amorphous oxide with a metal composition of In:Ga:Zn = 2:3:1, O atom (bonded to 2 In and 1 Ga at 1.81 to 2.24 Å), defect-free, melt-quenched sample 8 by LAK on r2SCAN geometries (remark: such values missed their lab check; a learned potential made the glass) => quadrupole coupling C_Q of ¹⁷O 5.02 MHz
lone Al ad-atom on Ta(100) by r2SCAN+rVV10 => distance to the nearest Ta atom (at the easiest hop's saddle) 2.62 Å, height above the clean surface's outermost atom (at the easiest hop's saddle) 1.80 Å, Bader charge (at the easiest hop's saddle) 0.21 e, magnitude of its Hirshfeld spin moment (at the easiest hop's saddle) 0.00 μB
amorphous Ga-Zn oxide (Ga:Zn = 2:1), O atom (bonded to 1 Ga and 2 Zn; 2.37 Å from the defect) at an O vacancy holding one H (charge +1; as H on metal; the missing O was bonded to 2 Ga and 2 Zn; nearest metals Ga at 1.7 Å, Ga at 2.2 Å, Zn at 2.5 Å, Zn at 2.5 Å and Zn at 2.9 Å) by HSE06 on r2SCAN geometries (remark: such values missed their lab check; a learned potential made the glass) => quadrupole coupling C_Q of ¹⁷O 5.43 MHz
CoAl in Pm-3m, (211) surface, 16.1 Å slab, with a stepped cut in a cell of 4.88 × 7.98 Å, for the outermost Al atom by DFT (r2SCAN) => Bader charge 1.37 e, shortest Al-Co distance 2.424 Å
HfS2 (P-3m1) with Nb on 2.08% of the Hf sites (3.1×10²⁰ cm⁻³), bulk layered crystal, periodic array of neutral dopants, at the undoped r2SCAN+rVV10 lattice, site symmetry 2/m, no spin-orbit coupling by TASK on r2SCAN+rVV10 geometries (remark: not checked against measurements; another form is close in energy, and other methods may prefer it) => computed mean energy of the second-lowest majority-spin Nb d level in the gap (above the valence band edge) 1.54 eV, computed bottom of the second-lowest majority-spin Nb d level in the gap (above the valence band edge) 1.44 eV, computed top of the second-lowest majority-spin Nb d level in the gap (above the valence band edge) 1.59 eV, filling of the second-lowest majority-spin Nb d level in the gap 0.0 %, share on Nb of the second-lowest majority-spin Nb d level in the gap 62 %
short-circuited TaN(111)/Hf$_{0.5}$Zr$_{0.5}$O$_2$(001)/TaN(111) capacitor with a polar Pca2_1 film and Ta-terminated electrodes, 8 cation planes thick, ordered alloy, rock-salt TaN strained to fit the film, abrupt single-domain model, polarization counted from cubic fluorite, with 1/2 O removed and 1/2 F added for each outermost cation at its top interface, at the top electrode by spin-polarized r2SCAN+rVV10 on geometries relaxed without spin (remark: the same calculation in r2SCAN+rVV10 missed its lab check; an electrode reconstructed; includes any change in the interface's bonding) => change in the electron barrier on polarization switching (pointing away from the electrode minus toward it) -0.38 eV
acac loss from adsorbed Ru(acac)2(CO)$_2$, giving Ru(acac)(CO)$_2$* and acac*, over Ru(10-15) at a precoverage of 8.9 H atoms per nm², 1.69 nm² cell, acac: acetylacetonate by r2SCAN+rVV10//rev-vdW-DF2 (remark: the same calculation in rev-vdW-DF2 missed its lab check on clean surfaces' barriers; the barrier may be too high, as the path starts above the reactants' lowest state; the clean surface was searched harder than the layer; DFT didn't follow the whole path; it binds differently on the clean surface; the clean surface's value is doubtful) => energy of the transition state less that on the clean surface, both relative to the gas 1.44 eV
(001)-oriented ferroelectric PbZr$_{0.5}$Ti$_{0.5}$O$_3$ film (P4mm) sandwiched between short-circuited rhodium-terminated RhAl(001) electrodes, 16 cation planes thick, ending in (Zr,Ti)O2 below and PbO above, ordered alloy, CsCl-type RhAl strained to fit the film, abrupt single-domain model, polarized away from the top interface, planes counted from the interface that the polarization points away from by r2SCAN+rVV10 (remark: not checked against measurements; the electrode is strained by up to 5.2%) => density of states at the Fermi level in cation plane 7 2.2e-05 per eV per cation, density of states at the Fermi level in cation plane 8 2.1e-06 per eV per cation, density of states at the Fermi level in cation plane 9 2.5e-06 per eV per cation, density of states at the Fermi level in cation plane 10 6.1e-06 per eV per cation, density of states at the Fermi level in cation plane 11 1.2e-05 per eV per cation, density of states at the Fermi level in cation plane 12 0.00017 per eV per cation